crystal, system, method, remark, result
surface reaction Al(CH3)3I(ads) + TiI3(ads) → Al(CH3)2I(ads) + Ti(CH3)I3(ads) on Al-terminated Al3Ti(110), -, harmonic transition-state theory on r2SCAN+rVV10//rev-vdW-DF2, "the same calculation in rev-vdW-DF2 missed its lab check on barriers; an adsorbate has partly split; may include the slab's own magnetism; only an estimate, as no saddle converged", "log10 of the backward rate constant in s⁻¹ (300 °C, per site at unit coverages) 5.4"
tetragonal (P42/nmc) HfO2 with Ga on 12.5% of the cation sites and Nb on 12.5% of the cation sites, "stress-free, one quasi-random Hf24Ga4Nb4O64 cell", DFT-PBEsol, "not checked against measurements; the tetragonal cell is distorted, and is tetragonal only on average; the cell is held, and may deform if free", mean optical permittivity 5.27
monoclinic (P21/c) HfO2 with Al on 3.12% and Gd on 3.12% of cation sites and compensating vacancies on 1.56% of O sites, "fully relaxed Hf30AlGdO63 supercell, one special quasi-random structure", DFT (LDA), not checked against measurements, energy relative to the polar Pca21 phase -48.7 meV per formula unit
"Ge–O bond scission in aqueous Ge(OH)3-OGe(OH)3, a molecular model of GeO2, by H2O with the aid of NH3", "with 3 extra explicit water molecules and 1 M etchant, via an associative route", r2SCAN-D4/SMD//B3LYP-D4, this method missed its lab check; the change with temperature is unreliable, "log10 of the Eyring rate per bond in s⁻¹ (80 °C, 1 mol/L of etchant) 8.2"
bare Ru(0001), "reaction Ru(tmm)(CO)3 → C7H5O3Ru* + H* (by C-H scission; Ru(tmm)(CO)3 = tricarbonyl(trimethylenemethane)ruthenium) at a full inhibitor layer of 1,2,4-triazole (bound by triazole → C2H3N3*; 3.8 per nm²), 1.57 nm² cell", rev-vdW-DF2//r2SCAN+rVV10, not checked against measurements, "transition-state energy (relative to the separated reactants) 0.69 eV; activation barrier (from the adsorbed state) 1.26 eV; shift of the transition-state energy by the inhibitor (inhibited less uninhibited surface, each at its best site) 3.72 eV; reaction energy (from the separated reactants to the adsorbed products) 0.01 eV"
amorphous InGaZnO4, "O atom (neighbours Zn at 1.98 Å (which has 4 O), In at 2.08 Å (5 O), In at 2.13 Å (4 O), Ga at 2.32 Å (4 O); 2.23 Å from the defect) at an O vacancy (charge 0; the missing O was bonded to 1 In, 2 Ga and 1 Zn; nearest metals Ga at 1.5 Å, Ga at 1.7 Å, Zn at 2.2 Å, In at 2.4 Å and Ga at 3.5 Å)", LAK ΔSCF on r2SCAN geometries, not checked against measurements; a learned potential made the glass, core-level O 1s binding-energy shift (relative to its element's mean in the defect-free film) 0.06 eV
gaseous W(CO)4(PH3)⁺, "doublet, cation of: tetracarbonyl(phosphine)tungsten", ωB97X-D3(BJ), -, highest Hirshfeld spin population on one carbonyl ligand 0.15; Hirshfeld spin population on the phosphine ligand 0.04
reaction AlCpCl2* → AlCl2* + (Cp)* on Al/Rh-terminated RhAl(110), -, RPBE//rev-vdW-DF2, -, activation barrier from the adsorbed reactant 0.18 eV; energy of the transition state relative to the gas-phase reactant -0.70 eV
zb-GaN:Y with Y on 16.7% of cation sites, "fully relaxed Ga40Y8N48 supercell, one special quasi-random structure", DFT (LDA), not checked against measurements, lattice constant a 4.575 Å
gas-phase DEA reaction NF2Cl + e⁻ → NF2⁻ + Cl, -, r2SCAN-D4//ωB97X-D3(BJ), not checked against measurements, thermochemical threshold energy at 0 K 0.63 eV
amorphous Al2O3 with 7.2 OH per nm², "Cl atom (in Cl3Hf; bonded to Hf, and to Al of the surface) of the adsorbed product of the step O-H* + HfCl4 → O-HfCl3* + HCl, coverage 0.90 per nm²", r2SCAN ΔSCF on r2SCAN+rVV10 geometries, "not checked against measurements; one small patch, and a learned potential made the glass; the surface is metastable, as it has a lower form; the product may have lower forms", core-level Cl 2p3/2 binding-energy shift (relative to Cl bonded to Hf in gaseous HfCl4) -2.52 eV; initial-state part of the Cl 2p3/2 shift (relative to Cl bonded to Hf in gaseous HfCl4) -1.70 eV; final-state (screening) part of the Cl 2p3/2 shift (relative to Cl bonded to Hf in gaseous HfCl4) -0.82 eV
wurtzite AlN co-doped with Ca (8.33% of cation sites) and Si (8.33% of cation sites), "(0001) layer biaxially strained by -1%, one Al40Ca4Si4N48 quasirandom cell, no configurational averaging", r2SCAN+rVV10, the same calculation in HSE06 missed its lab check, calculated band gap (counting any defect levels) 3.67 eV